tetragonal Sr₂SO in P4/mmm / DFT-PBE / calculated minimum direct band gap: 2.236 eV
hexagonal lead cadmium telluride (PbCdTe₂) in P6̄m2, pressure: 4.5 GPa / rev-vdW-DF2 / unit cell dimension a: 4.034 Å / calculated density: 7.175 g/cm^3 / mean distance to the closest neighbouring atom: 2.815 Å / minimum distance from Te to its nearest neighbors: 2.760 Å / distance from Te to its farthest first-shell neighbor: 2.980 Å / volume strain ε_V: -20.26 %
SnGeSi6O16 in C2, +2% biaxial strain in the (010) plane / PET-OMat-S (machine-learned potential) / volume per atom: 16.6 Å³/atom
tetragonal Mn₃Ba₂As₂O₂ in I4/mmm / DFT-r2SCAN (remark: not the ground state; doubtful) / mean density of states in a window of roughly ±0.2 eV centred on E_F: 0.447 states/eV per atom
cubic K₃TeF in Pm3̄m, +2.4% biaxial (001) strain at constant perpendicular cell length / PBE+D3 (remark: doubtful) / strain energy per atom: 5.121 meV per atom / average in-plane stress (σ_xx + σ_yy)/2 (tensile > 0): 1.103 GPa
monoclinic indium gallium aluminum antimonide (In₃GaAl₂Sb₆) in Cm / PET-OMAD-S+D3(BJ) (machine-learned potential) / bulk modulus: 50 GPa
trigonal Ge₂BiGaTe₅ in P3m1 / rev-vdW-DF2 / enthalpy of formation: -0.14 eV per atom
niobium molybdenum oxide (NbMoO₄), 2D form, +2.4% in-plane biaxial strain / DFT (LDA) / work function: 7.62 eV